HSE06-D3(BJ)//r2SCAN+rVV10 predicts that the reaction O-H* + Ru(EtCp)2 → O-Ru(EtCp)* + EtCpH (Ru(EtCp)2 = bis(ethylcyclopentadienyl)ruthenium) at a full inhibitor layer of butanal (bound by butanal + H* → C4H9O*; 3.0 per nm²), less one molecule per cell, on hydroxylated monoclinic ZrO₂(1̄11) facet bearing 4.5 bridging OH groups per square nanometer (1.33 nm² supercell) (remark: not checked against measurements; an unconfirmed saddle) has a transition-state energy (relative to the separated reactants) of 1.41 eV, an activation barrier (from the adsorbed state) of 2.72 eV and a shift of the transition-state energy by the inhibitor (inhibited less uninhibited surface, each at its best site) of 0.63 eV.

rev-vdW-DF2//r2SCAN+rVV10 predicts that the reaction [C5H14NSi]* + HfCpCl3 → Cl* + [C5H14NSi]Hf(C5H5)Cl2* (HfCpCl3 = trichloro(cyclopentadienyl)hafnium) at a full inhibitor layer of (dimethylamino)trimethylsilane (bound by SiMe3(NMe2) → SiC5H14N* + ½ H2; 1.9 per nm²) on clean (0001) surface of ruthenium (1.57 nm² supercell) (remark: not checked against measurements; an unconfirmed saddle) has a transition-state energy (relative to the separated reactants) of 0.81 eV and an activation barrier (from the adsorbed state) of 1.26 eV.

ωB97M-V//r2SCAN+rVV10 gives the reaction N-H* + HfCl4 → N-HfCl3* + HCl at a full inhibitor layer of butyltrihydroxysilane (bound by Si(nBu)(OH)3 + NH2* → SiC4H11O3* + NH3; 3.4 per nm²) on amorphous Si₃N₄ surface with 4.3 NH₂ nm⁻² and 4.3 NH nm⁻² (1.16 nm² supercell) (remark: not checked against measurements; an unconfirmed saddle; its edge-sharing tetrahedra may be unusually reactive; one patch of a glass that a learned potential made; the slab has a lower form) a transition-state energy (relative to the separated reactants) of 1.04 eV, an activation barrier (from the adsorbed state) of 2.41 eV and a shift of the transition-state energy by the inhibitor (inhibited less uninhibited surface, each at its best site) of 2.37 eV.

HSE06-D3(BJ)//r2SCAN+rVV10 gives the reaction [C4H10O2Si]H* + HfCl4 → [C4H10O2Si]HfCl3* + HCl at a full inhibitor layer of butyltrihydroxysilane (bound by Si(nBu)(OH)3 + H* → SiC4H11O2* + H2O; 2.8 per nm²) on amorphous SiO₂ film surface with an areal OH density of 4.1/nm² (1.45 nm² supercell) (remark: not checked against measurements; one patch of a glass that a learned potential made; the slab has a lower form) a transition-state energy (relative to the separated reactants) of -0.83 eV, an activation barrier (from the adsorbed state) of 0.78 eV, a reaction energy (from the separated reactants to the adsorbed products) of -1.02 eV and a reaction energy (from the separated reactants to the separated products) of -0.65 eV.

rev-vdW-DF2//r2SCAN+rVV10 predicts that the reaction Ru(tmm)(CO)3 → Ru(tmm)(CO)2* + CO (Ru(tmm)(CO)3 = tricarbonyl(trimethylenemethane)ruthenium) at a full inhibitor layer of butylphosphonic acid (bound by BuPO3H2 + OH* → PC4H10O3* + H2O; 3.3 per nm²), less one molecule per cell, on amorphous HfO₂ film surface with an areal OH density of 6.7/nm² (1.19 nm² supercell) (remark: not checked against measurements; an unconfirmed saddle; one patch of a glass that a learned potential made) has a transition-state energy (relative to the separated reactants) of 1.42 eV, an activation barrier (from the adsorbed state) of 2.18 eV and a shift of the transition-state energy by the inhibitor (inhibited less uninhibited surface, each at its best site) of 0.53 eV.

r2SCAN+rVV10 gives the reaction Mo(cht)(CO)3 → Mo(cht)(CO)3* (between the inhibitors; Mo(cht)(CO)3 = tricarbonyl(cycloheptatriene)molybdenum) at a full inhibitor layer of trimethoxy(propyl)silane (bound by Si(nPr)(OMe)3 → SiC5H13O2* + CH2O* + ½ H2; 2.0 per nm²) on clean (110) surface of molybdenum (1.54 nm² supercell) (remark: not checked against measurements; the inhibitors move aside, over an unknown barrier; the top may be a constrained point on the way into the layer) a transition-state energy (relative to the separated reactants) of 0.08 eV and an activation barrier (from the adsorbed state) of 0.86 eV.

optB88-vdW//r2SCAN+rVV10 gives the reaction Ta(NMe2)5 → Ta(NMe2)4* + NMe2* (Ta(NMe2)5 = pentakis(dimethylamido)tantalum) at a full inhibitor layer of bis(dimethylamino)dimethylsilane (bound by SiMe2(NMe2)2 → SiC4H12N* + C2H6N*; 1.3 per nm²) on clean (110) surface of tungsten (1.48 nm² supercell) (remark: not checked against measurements; the inhibitors move aside, over an unknown barrier) a transition-state energy (relative to the separated reactants) of 2.40 eV, an activation barrier (from the adsorbed state) of 3.31 eV and a shift of the transition-state energy by the inhibitor (inhibited less uninhibited surface, each at its best site) of 4.35 eV.

optB88-vdW//r2SCAN+rVV10 gives the reaction O-H* + Hf(NMe2)4 → O-Hf(NMe2)3* + HNMe2 (Hf(NMe2)4 = tetrakis(dimethylamido)hafnium) at a full inhibitor layer of (dimethylamino)trimethylsilane (bound by SiMe3(NMe2) + H* → SiC3H9* + C2H7N; 2.7 per nm²), less one molecule per cell, on amorphous MoO₃ slab with a surface OH density of 4.1 per nm², modeling the native oxide on molybdenum (1.46 nm² supercell) (remark: not checked against measurements; from a constrained structure, not a true saddle; its electronic state is in doubt; one patch of a glass that a learned potential made; the true top may be higher) a transition-state energy (relative to the separated reactants) of -1.01 eV and an activation barrier (from the adsorbed state) of 0.71 eV.

optB88-vdW//r2SCAN+rVV10 gives the reaction Ru(dmbd)(CO)3 → Ru(dmbd)(CO)2* + CO* (Ru(dmbd)(CO)3 = tricarbonyl(2,3-dimethylbutadiene)ruthenium) at a full inhibitor layer of ethanol (bound by EtOH → C2H5O* + ½ H2; 4.7 per nm²), less one molecule per cell, on clean (111) surface of copper (1.48 nm² supercell) (remark: not checked against measurements; an unconfirmed saddle; the inhibitors move aside, over an unknown barrier; the top may be a constrained point on the way into the layer) a transition-state energy (relative to the separated reactants) of 0.20 eV and an activation barrier (from the adsorbed state) of 1.03 eV.

r2SCAN+rVV10 gives the reaction O-[C3H9Si]* + MoO2Br2 → O-MoO2Br* + [C3H9Si]Br at a full inhibitor layer of (dimethylamino)trimethylsilane (bound by SiMe3(NMe2) + H* → SiC3H9* + C2H7N; 2.7 per nm²), less one molecule per cell, on amorphous Al₂O₃ film surface with an areal OH density of 7.2/nm² (1.11 nm² supercell) (remark: not checked against measurements; one patch of a glass that a learned potential made; the slab has a lower form) a transition-state energy (relative to the separated reactants) of 0.16 eV, an activation barrier (from the adsorbed state) of 1.59 eV, a reaction energy (from the separated reactants to the adsorbed products) of -0.87 eV and a reaction energy (from the separated reactants to the separated products) of -0.33 eV.

r2SCAN+rVV10 gives the reaction Si-CH3 + NH3 → Si-NH2 + CH4 of one molecule with one Si-CH3 bond in porous organosilicate glass (SiCOH) with two methyl groups to three Si (modelled as Si27C18O45H54) (lowest found in a search over such bonds) (remark: barely checked against measurements; the glass is a bond-switching model; probably about 0.2 eV too low, to judge by coupled cluster on molecules) a transition-state energy (relative to the free gas and the empty glass) of 1.93 eV.

r2SCAN+rVV10 gives the reaction Si-O + H2O → Si-OH + H-O of one molecule with one Si-O bond in P-doped amorphous SiO2 (PSG) with eight Si atoms for every P atom (simulation cell Si₃₂P₄O₇₄) (lowest value found among bonds of this type) (remark: barely checked against measurements; the glass is a bond-switching model; probably about 0.2 eV too low, to judge by coupled cluster on molecules) a transition-state energy (relative to the free gas and the empty glass) of 0.20 eV.